Calculated properties

Formula, Space group, System, Method, Remark, Result
clean Pt(111), -, "ordered monolayer of the phosphonic acid C7H9O3P (R-PO(OH)2 → RPO3H* + ½ H2, R = benzyl), surface density 5 molecules per nm², 2 in each cell", rev-vdW-DF2, this kind of calculation missed its lab check; such tilts were far too large, mean tilt angle θ of the tails relative to the surface normal 26 deg
perovskite SrZrO3 with 1 Nb for Zr and 1 N for O in 8 formula units, -, "lowest arrangement found, stress-free, space group P1", HSE06 on r2SCAN+rVV10 geometries, not checked against measurements, calculated electronic band gap 4.20 eV
sapphire (Al₂O₃), -, "O vacancy adjacent to Ca on the Al site, q = -1", r2SCAN, "such values missed their lab check, which had only other elements", "Al 2p binding energy shift from the defect-free crystal in the initial-state approximation, for one atom 2.3 Å from the defect centre (lower value of 2 site types at this distance) -0.68 eV; initial-state ΔE_B(Al 2p) w.r.t. perfect crystal (one atom at r = 2.3 Å from defect center, higher-valued of 2 site types at this r) -0.44 eV; initial-state Al 2p core-level binding energy shift relative to the pristine crystal for an atom 2.5 Å from the defect center -0.62 eV; initial-state Al 2p core-level binding energy shift relative to the pristine crystal for an atom 3.3 Å from the defect center -0.63 eV"
gas-phase dissociation PdCl2(cod) → PdCl(cod) + Cl, -, "cod: 1,5-cyclooctadiene", B2GP-PLYP-D3(BJ)//ωB97X-D3(BJ), not checked against measurements, bond dissociation energy (BDE) at 0 K 3.02 eV
the gas-phase ligand exchange NiCl2 + AlI3 → NiClI + AlClI2, -, -, PBE0-D3(BJ)//ωB97X-D3(BJ), not checked against measurements, ΔH_r(T = 298 K) -27.0 kJ mol⁻¹
monoclinic HfO2, P21/c, "Sn on Hf's site next to interstitial O, charge -1, spin 1/2, about C1 symmetry, nucleus: O with 2 O at 2.04 to 2.31 Å and 3 Hf at 2.10 to 2.34 Å, part of the defect and with the most spin", HSE06, this charge is never the stable one, ¹⁷O Fermi contact term -55.5 MHz; ¹⁷O anisotropic hfi parameter (A∥ − a)/2 -97.5 MHz; ¹⁷O quadrupole coupling constant -8.83 MHz; asymmetry parameter of the electric-field-gradient (EFG) tensor 0.26; net spin within the atom's Voronoi cell 0.600 electrons; atomic s spin population ρ_s (PAW sphere) 0.011 electrons
4H-SiC, -, "C vacancy adjacent to Mg on the Si site, 4H polytype, charge 0, Cs symmetry, local vibrational mode: the 2nd highest of 3, mostly of atoms other than the defect's Mg, in a phonon gap", r2SCAN, "its lab check passed, but had no case like this", harmonic wavenumber ν̃ 698 cm^-1; harmonic mode frequency ω (defect Mg as ²⁶Mg instead of ²⁴Mg) 696 cm^-1
α-Ga₂O₃ (R-3c) containing 2.6×10²¹ cm⁻³ substitutional Ce on Ga sites (6.25% site fraction), -, "periodic neutral impurities, r2SCAN lattice of the undoped host", r2SCAN, "the same calculation in HSE06 missed its lab check; dopant states pin the Fermi level, so the carrier count is an estimate", "SOC-induced change in the optical effective mass (undoped host, rigid-band approximation, same electron concentration) 0.0 %"
beta-Ga₂O₃, -, "interstitial H adjacent to Li on the Ga site, Ga sublattice position coordinated by 4 O atoms, mean separation 1.84 Å, total spin magnetization 2 μB (charge state +1), 1 μB (charge state 0)", r2SCAN, "from an extrapolated curve; such barriers missed their lab check, and real ones can be far lower", Marcus barrier for electron capture in charge state +1 1.14 eV
MoC, P6̄m2, "solute Si atoms, rich limits from the elemental reference phases or the onset of spontaneous vacancy formation, neglecting secondary compound phases", optB86b-vdW on r2SCAN geometries, not checked against measurements, "equilibrium activation energy for diffusion by the interstitial mechanism, relative to its most stable site (Mo-rich limit) 4.09 eV; equilibrium activation energy for diffusion by the interstitial mechanism, relative to its most stable site (C-rich limit) 3.63 eV"
"Ge-doped AlN (P63mc, 2.78% of Al sites substituted, 1.3×10²¹ cm⁻³)", -, "periodic charge-neutral doping, pristine r2SCAN lattice constants, SOC not included", HSE06 on r2SCAN geometries, not checked against measurements, total spin moment per impurity 1 μ_B; site-projected magnetic moment of Ge 0.25 μ_B; magnetic moment on the nearest neighbors of Ge 0.44 μ_B
rutile SnO₂, -, "S on the O site, net magnetization 1 μB (q = +5), 0 μB (q = +4)", DD-r2SCAN, one charge is never the lowest (negative U); the same atoms are lower as another defect; it has rearranged away from the named sites; an unsure charge correction; such values missed their lab check, "Franck–Condon shift d_FC in charge state +5, from the geometry of charge state +4 1.45 eV; Huang–Rhys S of the final charge state +5 after a vertical transition at the geometry of charge state +4 71; ħΩ (charge +5, +5/+4 configuration coordinate) 17 meV; Franck–Condon shift d_FC in charge state +4, from the geometry of charge state +5 1.76 eV; Huang–Rhys S of the final charge state +4 after a vertical transition at the geometry of charge state +5 79; ħΩ (charge +4, +5/+4 configuration coordinate) 20 meV"
GaN(101̄0) with 1 ML NH₂ atop surface Ga and 1 ML H atop surface N (one per site), -, "band of the N-H stretch of weakly hydrogen-bonded NH bonded to Ga and Si (one mode per cell) at the reacting site after the step N-H* + SiMe3(NMe2) → N-SiMe3* + HNMe2, 1.0 nm² surface cell", r2SCAN+rVV10, the product may have lower forms; rough for a hydrogen-bonded group, Morse-estimated fundamental ν_01 3246 cm^-1
a-In–Ga–Zn–O with cation ratio In:Ga:Zn = 1:1:2, -, "Zn atom (bonded to 4 O; 3.79 Å from the defect) at an O vacancy (charge +2; the missing O was bonded to 1 In and 2 Ga; nearest metals Ga at 1.8 Å, In at 2.4 Å, Ga at 2.7 Å, Ga at 3.2 Å and In at 3.6 Å)", r2SCAN, such values missed their lab check; a learned potential made the glass, C_Q (e²qQ/h) of ⁶⁷Zn 39.6 MHz; EFG tensor asymmetry 0.67
TaP, I4₁md, "freestanding 0.57 nm thick membrane with (001) surface orientation, made, 4 atomic layers thick, inequivalent surfaces, Ta-terminated top covered by an ordered oxygen overlayer at 9 atoms nm⁻², T = 300 K, current ∥ the less conductive in-plane ⟨100⟩ axis", PBEsol on rescaled r2SCAN geometries, not checked against measurements, width-normalized ballistic conductance at ΔE_F = -0.2 eV 3.11 G₀/nm; width-normalized ballistic conductance at ΔE_F = -0.1 eV 2.94 G₀/nm; width-normalized ballistic conductance at ΔE_F = +0.1 eV 3.14 G₀/nm; width-normalized ballistic conductance at ΔE_F = +0.2 eV 3.27 G₀/nm
aqueous Si-O scission with H₃PO₄ as the etching species (SiF₃-OGe(OH)₃ cluster for SiGe oxide), -, "with 3 extra explicit water molecules and 1 M etchant, via an associative route", PBE0-D3(BJ)/SMD//B3LYP-D4, this method missed its lab check, "G_rel of the 1st TS (forming Si–O bond, 25 °C, zero at separated reactants) 14.2 kJ mol⁻¹; relative Gibbs energy of intermediate 1 (adduct, 25 °C, separated reactants = 0) -5.4 kJ mol⁻¹"
monoclinic ZrO₂, -, "Ti on the Zr site adjacent to C on the O site, most stable geometry for each charge state", r2SCAN, not checked against measurements, "relaxation volume (charge state +4, electron reservoir at the VBM) 5.6 Å^3; ΔV_rel (q = +4, E_F = E_C) 6.1 Å^3; slope of defect formation energy vs. (001) biaxial tensile strain, charge state +4, Fermi level at VBM -83 meV/%; ∂E_form/∂ε for [100] uniaxial loading with free lateral relaxation, tensile strain positive, charge +4, Fermi energy at the VBM 85 meV/%"
amorphous In-Ga-Zn oxide (In:Ga:Zn = 3:2:1), -, "O atom (bonded to 3 In and 1 Ga; 2.66 Å from the defect) at an O vacancy holding one H (charge +1; as H on metal; the missing O was bonded to 3 In and 1 Ga; nearest metals In at 2.1 Å, In at 2.3 Å, In at 2.3 Å, Ga at 2.4 Å and Ga at 3.7 Å)", r2SCAN, such values missed their lab check; a learned potential made the glass, C_Q(¹⁷O) 1.80 MHz; EFG tensor asymmetry 0.86
rhombohedral Bi₂Te₃, R3̄m, "Ca on the Bi site, chemical potentials referenced to the elemental phases", r2SCAN+rVV10 with HSE06 band edges, not checked against measurements, formation energy (E_F = E_g/2) -2.82 eV; q minimizing the formation energy E_f(q) at E_F = E_g/2 above the VBM -1 e
In₂O₃ in the amorphous phase, -, "O atom (bonded to 4 In at 2.18 to 2.20 Å), pristine structure from quench run 6", r2SCAN with semicore states, such values missed their lab check; a learned potential made the glass, C_Q(¹⁷O) 3.46 MHz
amorphous InGaZnO4 of low density (5.53 g/cm³), -, "In atom (neighbours O at 2.04, 2.13, 2.13, 2.17 and 2.17 Å; nearest metal Zn at 3.01 Å; 4.26 Å from the defect) at an O vacancy with one H 2.6 Å away (charge 0; as H on metal; the missing O was bonded to 1 Ga and 3 Zn; the metals nearest to the vacant site are Ga at 2.0 Å, Zn at 2.3 Å, Zn at 2.6 Å, Zn at 2.8 Å and Zn at 3.3 Å)", LAK on r2SCAN geometries, a learned potential made the glass; the structure isn't a minimum in HSE06; it may ionize in a larger cell; this form is never the stable one in HSE06, s contribution to the local spin moment in the PAW sphere 0.008 electrons; p contribution to the atom's net spin in its projector augmented-wave (PAW) sphere 0.001 electrons; n_d↑ − n_d↓ in the atom's PAW sphere 0.000 electrons
α-Ga2O3 (R-3c) with Cl on 1.04% of the O sites (6.5×10²⁰ cm⁻³), -, "periodic array of neutral dopants, at the undoped r2SCAN lattice, no spin-orbit coupling", TASK on r2SCAN geometries, not checked against measurements, calculated E_C − E_V of the undoped host 4.573 eV
Mg_5/β-Si₃N₄(0001) (bare surface), -, "lowest-energy geometry found, no chemical reaction with the support", PBEsol, "the same calculation in r2SCAN+rVV10 missed its lab check; the intact adatom is only metastable; the surface is metastable, as it has a lower form; the flat form isn't level", "−E_form per atom of the adsorbed cluster, relative to isolated adatoms (positive = stable) -0.11 eV"
solid Cd(C6H12N2)(Me)2 (C6H12N2 has SMILES C1CN2CCN1CC2), -, "molecular crystal, space group Pnma, 4 formula units per primitive cell", PBE0-D4//rev-vdW-DF2, the same calculation in rev-vdW-DF2 missed its lab check on differences between like compounds, energy of sublimation in the static-lattice approximation 105.0 kJ mol⁻¹; sublimation enthalpy ΔH_sub at 298 K 99.8 kJ mol⁻¹; D4 term of the sublimation energy excluding zero-point and thermal effects 90.0 kJ mol⁻¹
the reactant complex of the gas-phase oxidative addition Rh(Me-amd)(CO) + HF → RhH(Me-amd)F(CO), -, "singlet; Me-amd: N,N'-dimethylacetamidinate", ωB97X-D3(BJ), -, d(F–H) for the bond broken by the reaction 0.96 Å; F–H Mayer BO (bond cleaved in the reaction) 0.90; d(Rh–F) for the bond formed by the reaction 3.66 Å; Mayer bond order (MBO) of the Rh–F bond created during the reaction 0.02; d(Rh–H) for the bond formed by the reaction 2.83 Å; Mayer bond order (MBO) of the Rh–H bond created during the reaction 0.00
C-type Y₂O₃, -, "Y vacancy, Y sublattice position coordinated by 6 O atoms, mean separation 2.28 Å, total spin magnetization 1 μB (charge state -2), 0 μB (charge state -3)", HISS, one charge is never the lowest (negative U); such values missed their lab check, "Franck–Condon shift d_FC in charge state -2, from the geometry of charge state -3 1.41 eV; Huang–Rhys S of the final charge state -2 after a vertical transition at the geometry of charge state -3 36; ħΩ (charge -2, -2/-3 configuration coordinate) 34 meV; Franck–Condon shift d_FC in charge state -3, from the geometry of charge state -2 1.47 eV; Huang–Rhys S of the final charge state -3 after a vertical transition at the geometry of charge state -2 35; ħΩ (charge -3, -2/-3 configuration coordinate) 38 meV"
"bare Si0.5Ge0.5(100), with buckled dimers (p(2×2))", -, "I atom (bonded to Si, and to Si of the surface) of intact adsorbed SiH2I2, coverage 0.82 per nm²", r2SCAN ΔSCF on r2SCAN+rVV10 geometries, "its lab check passed, but had no case like this; one random arrangement of the alloy; at best metastable, as a reacted form is lower", "I 3d5/2 binding energy (referenced to the vacuum level of the adsorbate-free surface, calibrated to one measured line) 625.90 eV"
surface reaction CH₃CCHNCH₃* → CH₃NCHCCH₂* + H* over θ-CuAl₂(101) (Al/Cu termination), -, -, optB88-vdW//rev-vdW-DF2, the same calculation in rev-vdW-DF2 missed its lab check; the surface itself rearranges, activation energy from the adsorbed reactant 1.32 eV
gas-phase silylation Ti(CH3)2Cp2 + SiH4 → Ti(SiH3)(CH3)2Cp + CpH, -, -, transition-state theory with Eckart tunneling on PBE0-D3(BJ)//ωB97X-D3(BJ), "not checked against measurements; part of the path wasn't followed, so the barrier may be higher", log10(k_∞/cm³ molecule⁻¹ s⁻¹) at 100 °C -42.2; log10(k_∞/cm³ molecule⁻¹ s⁻¹) at 200 °C -36.4; log10(k_∞/cm³ molecule⁻¹ s⁻¹) at 300 °C -32.6; log10(k_∞/cm³ molecule⁻¹ s⁻¹) at 400 °C -29.9
C-on-O substitutional defect near the amorphous Al₂O₃/amorphous InGaZnO₄ heterointerface, -, "0.1 Å deep in a-InGaZnO₄, measured from interface 2", HSE06, one site in one model; one charge is only metastable; this method missed its lab check, 0/-1 trap level above the valence band edge of amorphous InGaZnO₄ 3.80 eV
clean Ir(111), -, "surface Ir atom (bonded to H and 9 Ir, and to C of the adsorbate; 0.3 Å above the adsorbate-free surface's top heavy atom) beside the adsorbed product of the step C5H5* → C5H4* + H* (earlier: Cp is adsorbed alone), coverage 0.98 × 10¹⁴ cm⁻²", r2SCAN+rVV10, the product may have lower forms, bond distance R(Ir–H) 1.81 Å; minimum bond distance r_min(Ir–Ir) 2.71 Å; max. Ir-Ir bond distance 2.93 Å; bond length between surface Ir and adsorbate C 2.07 Å
wurtzite AlN with Zn on 25% of the cation sites and Sn on 25% of the cation sites, -, "stress-free, one quasi-random Al24Zn12Sn12N48 cell, lowest unconstrained path found for polarization reversal in 48 formula units", r2SCAN+rVV10, not checked against measurements, ferroelectric switching energy barrier 90.5 meV per formula unit